Calculated properties

We ran r²SCAN on BaAuIn3 (I4mm) (+1% biaxial strain in the (110) plane) and found that its density of states N(E) averaged over approximately E_F ± 0.2 eV is 0.379 states/eV per atom, its total energy per atom referenced to zero strain is 1.477 meV per atom and its avg. in-plane stress (+ = tension) is 0.799 GPa.
We ran PBEsol on the calcium magnesium platinum germanide CaMgPtGe₂ (I4̄m2, No. 119) and found that its C33 is 175.4 GPa, its C44 is 50.26 GPa, its Drude plasma energy ħω_p averaged over directions is 4.372 eV, its ħω_p,ab is 4.527 eV, its intraband plasma energy for polarisation parallel to the c axis is 4.042 eV and its orientationally averaged ρλ figure of merit is 18.80 10⁻¹⁶ Ω m².